| compound | space group | case | theory | remark | result |
|---|---|---|---|---|---|
| interstitial O in the near-interface region of the Al₂O₃/GaN(0001) system | - | 2.9 Å on the Al₂O₃ side of interface 2 (N-face GaN(000-1)/a-Al₂O₃), bonded to 2 Al + 1 O at charge 0 and to 4 Al at charge -2 | DFT-r2SCAN | one site in one model; its depth differs with its charge; the same calculation in HSE06 missed its lab check | Hubbard U of the defect level, U_eff, with q = -1 as the middle charge state -0.12 eV |
| (001)-oriented polar orthorhombic Hf₀.₅Zr₀.₅O₂ (space group Pca2_1) between short-circuited titanium-terminated TiN(111) electrodes | - | 8 cation planes thick, ordered alloy, rock-salt TiN strained to fit the film, abrupt single-domain model, polarization counted from cubic fluorite, with W in place of the metal of the electrode's first plane at its top interface | r2SCAN+rVV10 | not checked against measurements | up-minus-down polarization difference in n-type SBH, averaged over both electrodes 0.43 eV; excess energy of the P↑ state over the P↓ state -1.31 J m⁻²; top-electrode voltage at which both polarization states are equally stable (to first order) 1.25 V |
| bare tetragonal SrTiO3(001), TiO2-ended | - | ordered monolayer of the alcohol C8H18O (R-OH → RO* + H*, R = octyl, H* on a surface anion), 4.95 molecules per nm², 3 per cell | rev-vdW-DF2 | this kind of calculation missed its lab check | height of the monolayer's topmost atom above that of the uncoated surface, excluding hydrogen atoms 10.9 Å |
| Al1 Ru1 | Pm-3m, cubic | randomly distributed Mg_Ru substitutional defects, defect-to-lattice-site ratio 6.1:100, corresponding to 12% of the ruthenium positions | r2SCAN on PBEsol geometries | - | g(E_F), electronic density of states per atom at the Fermi level 0.55 states/(eV atom) |
| SiH₄* dissociation to SiH₃* + H* on the (112) face of Si-terminated tetragonal MoSi₂ carrying 1.8 C₆H₆ per nm² | - | lateral cell area: 1.65 nm² | optB88-vdW//rev-vdW-DF2 | not checked against measurements; an adsorbed state may be short-lived | reaction energy for separately adsorbed reactants and products -0.63 eV |
| amorphous ternary oxide containing gallium and zinc in a mole ratio of 2 to 1 | - | O atom (neighbours Ga at 1.85 Å (which has 4 O), Ga at 1.91 Å (4 O), Zn at 2.07 Å (4 O), Zn at 2.36 Å (5 O)), sample 3, generated by quenching, no defect introduced, smeared by 1 eV, energy axis anchored to the peak position measured for ZnO | r2SCAN with a full core hole | not checked against measurements; a learned potential made the glass | oxygen K-edge photoabsorption cross section at peak 1 of 2 1.39 Mb; cross section at the 2nd of 2 maxima in the O K-edge NEXAFS 0.43 Mb |
| O interstitial in an amorphous In-Ga mixed oxide (In:Ga = 1:2 by moles of metal) | - | where, in charge state 0, a peroxide bond joins an O with 1.91 and 1.94 Å bonds to Ga and an O with 1.99 and 2.03 Å bonds to Ga, E_F at the conduction band bottom, referenced to half the energy of O₂ | DFT-r2SCAN | a learned potential made the glass; not checked against measurements, and a related check on crystals missed; one site in one model; includes a lasting rearrangement of the glass | defect formation energy E^f[X^q] for q = -2 -0.99 eV |
| aqueous cleavage of the In-O bond of In(OH)₂(H₂O)-OZn(OH)(H₂O)₂ (a cluster model of an oxide of In, Ga, Zn or Sn, such as IGZO or ITO) by HF | - | microsolvated by 3 additional H2O, etchant at 1 M, associative route (new group binds the metal first), not the lowest identified | PBE0-D3(BJ)/SMD//B3LYP-D4 | this method missed its lab check; the metal has fewer neighbors than in many solids, so may react far more easily than its film; the metal may hold too few waters; ωB97M-V's barriers on metals are below measured ones; forms with a further bridge, which can be much lower, were left out | Gibbs free energy of activation ΔG‡ at 25 °C for the greatest climb from the reactants or any previously reached minimum 30.2 kJ/mol |
| held-flat layered hexagonal Al₀.₇₅Sc₀.₂₅N with 6.25% O substituting on the anion sublattice and 2.08% charge-compensating vacancies on the cation sublattice | - | wz (0001) in-plane lattice, ε_∥ = -3%, 1 SQS, Al₃₅Sc₁₂N₄₅O₃ | DFT-r2SCAN | not checked against measurements | total energy relative to the wurtzite-structure film 512.2 meV per formula unit |
| Pt | Fm-3m | free-standing 1.13 nm thick (111) film, 5 atomic layers, with 7.5 Cl atoms/nm² adsorbed in an ordered layer on the top face, 300 K, current along [1-21] | RPBE on rescaled PBEsol geometries | not checked against measurements; the adsorbed atoms are so close that they probably repel and overlap | ballistic conductance per unit width at E − E_F = -0.2 eV 22.3 G₀/nm; ballistic conductance per unit width at E − E_F = -0.1 eV 22.8 G₀/nm; ballistic conductance per unit width at E − E_F = +0.1 eV 18.3 G₀/nm; ballistic conductance per unit width at E − E_F = +0.2 eV 16.5 G₀/nm |
| ZrO₂(001) (monoclinic, clean surface) | - | C atom (in C5H7O2; bonded to O and 2 C; one of 2 alike) of reacted acetylacetone (enol) (split into C5H7O2 (on Zr) and H (on O)), coverage = 0.93/nm2 | r2SCAN ΔSCF on r2SCAN+rVV10 geometries | its lab check passed, but had no case like this; the surface is metastable, as it has a lower form; other products may be lower; less sure, as electrons probably drifted into a level that the hole pulls down | C 1s binding energy (referenced to the vacuum level of the adsorbate-free surface, calibrated to one measured line) 292.94 eV |
| hydroxylated anatase TiO2(001), with 4.7 terminal OH per nm² | - | N atom (in C4H13N2Si; bonded to 2 C and Si) of the adsorbed product of the step O-H* + SiH(NMe2)3 → O-SiH(NMe2)2* + HNMe2, coverage 0.78 per nm² | PBEsol ΔSCF on r2SCAN+rVV10 geometries | not checked against measurements; the real surface's full reconstruction is left out; the product may have lower forms | N 1s binding energy shift with respect to N bound to 2 C and one Si in gaseous tris(dimethylamino)silane 0.12 eV |